Calculated properties

compound & symmetry & functional & remark & result \\
\hline
Pt4CuAg3Bi8 & P-3m1 & r²SCAN & - & calculated density 12.27 g/cc; mean nearest-neighbour (NN) spacing 2.813 Å; lattice parameter a 8.891 Å; unit-cell parameter c 5.611 Å; average distance from Ag to its 8 nearest neighbors 2.968 Å; average distance from Cu to its 8 nearest neighbors 2.916 Å \\
Ti$_{5}$V$_{3}$O$_{16}$ & P1, No. 1 & r²SCAN & - & calculated density 4.255 g/cc; mean nearest-neighbour (NN) spacing 1.835 Å; lattice parameter a 5.123 Å; lattice constant b 5.402 Å; unit-cell parameter c 9.139 Å; average distance from Ti to its 6 nearest neighbors 1.963 Å \\
Hg4PoTe3 & Pm-3m & r²SCAN & - & calculated density 10.04 g/cc; mean nearest-neighbour (NN) spacing 3.066 Å; lattice parameter a 6.131 Å; average distance from Po to its 6 nearest neighbors 3.066 Å; average distance from Te to its 6 nearest neighbors 3.066 Å \\
Mg$_{6}$S$_{5}$Se & R3, No. 146 & HSE & - & calculated density 2.298 g/cc; mean nearest-neighbour (NN) spacing 2.458 Å; lattice parameter a 7.028 Å; unit-cell parameter c 19.52 Å; average distance from Mg to its 4 nearest neighbors 2.471 Å \\
BaSrIr2 & Pmc21 & r²SCAN & - & calculated density 8.620 g/cc; mean nearest-neighbour (NN) spacing 2.766 Å; lattice parameter a 4.576 Å; lattice constant b 5.795 Å; unit-cell parameter c 8.854 Å; average distance from Ba to its 13 nearest neighbors 3.653 Å \\
Y$_{2}$CoIr$_{2}$Rh & C2/m, No. 12 & GGA-PBEsol & - & calculated density 12.05 g/cc; mean nearest-neighbour (NN) spacing 2.697 Å; lattice parameter a 8.753 Å; lattice constant b 5.291 Å; unit-cell parameter c 5.134 Å; cell angle beta (conventional cell) 122.9 degrees \\
ordered Hf$_{1.75}$Ti$_{1.25}$N$_{4}$ & Pm, No. 6 & HSE & - & calculated density 9.106 g/cc; mean nearest-neighbour (NN) spacing 2.034 Å; lattice parameter a 9.528 Å; lattice constant b 3.148 Å; unit-cell parameter c 10.41 Å; cell angle beta (conventional cell) 90.60 degrees \\
TiCo$_{2}$P$_{2}$ & I4/mmm, No. 139 & r²SCAN & - & calculated density 6.337 g/cc; mean nearest-neighbour (NN) spacing 2.289 Å; average distance from Ti to its 16 nearest neighbors 2.845 Å \\
HfZrTaTiO8 & P2 & r²SCAN & - & calculated density 6.464 g/cc; mean nearest-neighbour (NN) spacing 2.006 Å; lattice parameter a 5.607 Å; lattice constant b 5.603 Å; unit-cell parameter c 5.836 Å; cell angle beta (conventional cell) 118.6 degrees \\
In$_{2}$GaAlPAs$_{3}$ & Fmm2, No. 42 & r²SCAN & - & calculated density 4.872 g/cc; mean nearest-neighbour (NN) spacing 2.481 Å; lattice parameter a 8.246 Å; lattice constant b 8.259 Å; unit-cell parameter c 23.30 Å; average distance from In to its 4 nearest neighbors 2.611 Å \\
Pd$_{2}$As$_{3}$N & P2$_{1}$, No. 4 & r²SCAN & - & calculated density 7.713 g/cc; mean nearest-neighbour (NN) spacing 2.177 Å; lattice parameter a 5.758 Å; lattice constant b 5.791 Å; unit-cell parameter c 5.833 Å; cell angle beta (conventional cell) 91.39 degrees \\
ordered Zn$_{0.5}$Cd$_{0.5}$Se$_{2}$ & P2$_{1}$/c, No. 14 & GGA-PBEsol & - & calculated density 6.190 g/cc; mean nearest-neighbour (NN) spacing 2.483 Å; lattice parameter a 6.413 Å; lattice constant b 6.430 Å; unit-cell parameter c 6.425 Å; cell angle beta (conventional cell) 91.03 degrees \\
Zr2CoNiGe2 & P-4m2 & GGA-PBEsol & - & calculated density 8.046 g/cc; mean nearest-neighbour (NN) spacing 2.527 Å; average distance from Co to its 12 nearest neighbors 2.639 Å; average distance from Ni to its 12 nearest neighbors 2.639 Å \\
AsP$_{3}$Te$_{6}$ & Cm, No. 8 & rVV10 & - & calculated density 5.444 g/cc; mean nearest-neighbour (NN) spacing 2.680 Å; lattice parameter a 20.04 Å; lattice constant b 4.046 Å; unit-cell parameter c 7.087 Å; cell angle beta (conventional cell) 97.76 degrees \\
Sr$_{2}$Ca$_{2}$MgZn$_{3}$ & Fmmm, No. 69 & r²SCAN & - & calculated density 3.476 g/cc; mean nearest-neighbour (NN) spacing 3.291 Å; lattice parameter a 10.86 Å; lattice constant b 10.87 Å; unit-cell parameter c 15.39 Å; average distance from Sr to its 14 nearest neighbors 3.553 Å \\
Ga$_{3}$Al$_{2}$AsNP$_{3}$ & C222$_{1}$, No. 20 & r²SCAN & - & calculated density 4.011 g/cc; mean nearest-neighbour (NN) spacing 2.171 Å; lattice parameter a 5.313 Å; lattice constant b 26.10 Å; unit-cell parameter c 5.314 Å; average distance from N to its 4 nearest neighbors 1.994 Å \\
V$_{4}$Pd$_{4}$Ag$_{3}$Au & C2, No. 5 & GGA-PBEsol & doubtful & calculated density 10.89 g/cc; mean nearest-neighbour (NN) spacing 2.690 Å; lattice parameter a 9.096 Å; lattice constant b 8.233 Å; unit-cell parameter c 4.755 Å; cell angle beta (conventional cell) 100.1 degrees \\
CuAg$_{3}$Bi$_{2}$O$_{6}$ & Pc, No. 7 & GGA-PBEsol & - & calculated density 8.529 g/cc; mean nearest-neighbour (NN) spacing 2.076 Å; lattice parameter a 5.969 Å; lattice constant b 6.026 Å; unit-cell parameter c 11.08 Å; cell angle beta (conventional cell) 118.3 degrees \\
Hf3ZrSe12 & Cm & HSE06+D3 & - & calculated density 6.849 g/cc; mean nearest-neighbour (NN) spacing 2.518 Å; lattice parameter a 10.75 Å; lattice constant b 7.437 Å; unit-cell parameter c 10.41 Å; cell angle beta (conventional cell) 113.6 degrees \\
Fe$_{3}$Co$_{2}$Ni$_{5}$ & P2/m, No. 10 & GGA-PBEsol & - & calculated density 9.041 g/cc; mean nearest-neighbour (NN) spacing 2.443 Å; lattice parameter a 6.043 Å; lattice constant b 2.451 Å; unit-cell parameter c 7.497 Å; cell angle beta (conventional cell) 106.8 degrees \\
LiScRu2O6 & Pmc21 & r²SCAN & - & calculated density 5.803 g/cc; mean nearest-neighbour (NN) spacing 1.972 Å; lattice parameter a 7.417 Å; lattice constant b 5.053 Å; unit-cell parameter c 5.345 Å; average distance from Ru to its 6 nearest neighbors 1.992 Å \\
ordered V$_{2}$Al$_{0.25}$Ga$_{0.75}$ & Immm, No. 71 & r²SCAN & - & calculated density 6.456 g/cc; mean nearest-neighbour (NN) spacing 2.552 Å; lattice parameter a 4.415 Å; lattice constant b 8.496 Å; unit-cell parameter c 8.828 Å; average distance from Ga to its 10 nearest neighbors 2.687 Å \\
NiAg$_{2}$Ir$_{4}$ & Cm, No. 8 & r²SCAN & - & calculated density 17.18 g/cc; mean nearest-neighbour (NN) spacing 2.677 Å; lattice parameter a 8.663 Å; lattice constant b 3.843 Å; unit-cell parameter c 6.125 Å; cell angle beta (conventional cell) 98.64 degrees \\
Ti$_{3}$RhCo$_{2}$Ir$_{6}$ & P2/m, No. 10 & r²SCAN & - & calculated density 15.44 g/cc; mean nearest-neighbour (NN) spacing 2.636 Å; lattice constant b 3.814 Å; cell angle beta (conventional cell) 107.2 degrees; average distance from Co to its 12 nearest neighbors 2.667 Å; average distance from Ir to its 12 nearest neighbors 2.680 Å \\
CoPtAl2 & P21 & r²SCAN & - & calculated density 9.500 g/cc; mean nearest-neighbour (NN) spacing 2.447 Å; lattice parameter a 4.746 Å; lattice constant b 4.769 Å; unit-cell parameter c 4.757 Å; cell angle beta (conventional cell) 90.08 degrees \\
Ba$_{3}$CaZn$_{4}$Sn$_{4}$ & C2/m, No. 12 & GGA-PBEsol & - & calculated density 5.689 g/cc; mean nearest-neighbour (NN) spacing 2.937 Å; lattice parameter a 20.33 Å; lattice constant b 4.631 Å; unit-cell parameter c 8.015 Å; cell angle beta (conventional cell) 113.2 degrees \\
Na3Cu3P2Se2S6 & P1 & r²SCAN & - & calculated density 3.332 g/cc; mean nearest-neighbour (NN) spacing 2.247 Å; lattice parameter a 6.188 Å; lattice constant b 6.267 Å; unit-cell parameter c 8.642 Å; average distance from S to its 2 nearest neighbors 2.177 Å \\
K$_{2}$O$_{6}$ICl & Pm, No. 6 & GGA-PBEsol & - & calculated density 3.065 g/cc; mean nearest-neighbour (NN) spacing 1.881 Å; lattice parameter a 4.407 Å; lattice constant b 6.028 Å; unit-cell parameter c 7.194 Å; cell angle beta (conventional cell) 107.5 degrees \\
Cs$_{2}$Rb$_{2}$TeSe & Imma, No. 74 & r²SCAN & - & calculated density 3.475 g/cc; mean nearest-neighbour (NN) spacing 3.614 Å; lattice parameter a 8.511 Å; lattice constant b 8.528 Å; unit-cell parameter c 16.94 Å; average distance from Te to its 8 nearest neighbors 3.755 Å \\
Cs$_{2}$HfCl$_{5}$I & I4mm, No. 107 & r²SCAN & - & calculated density 3.967 g/cc; mean nearest-neighbour (NN) spacing 2.788 Å; lattice parameter a 7.713 Å; unit-cell parameter c 10.53 Å; mean nearest-neighbour (NN) separation for chlorine 2.443 Å \\
Ta$_{6}$MnFeIr$_{8}$ & Immm, No. 71 & r²SCAN & - & calculated density 18.44 g/cc; mean nearest-neighbour (NN) spacing 2.681 Å; lattice parameter a 7.476 Å; lattice constant b 8.033 Å; unit-cell parameter c 8.201 Å; average distance from Mn to its 12 nearest neighbors 2.773 Å \\
Ba$_{2}$Hf$_{2}$ZrO$_{8}$ & C2/m, No. 12 & r²SCAN & - & calculated density 6.619 g/cc; mean nearest-neighbour (NN) spacing 2.148 Å; lattice parameter a 12.55 Å; lattice constant b 6.533 Å; unit-cell parameter c 5.556 Å; cell angle beta (conventional cell) 110.4 degrees \\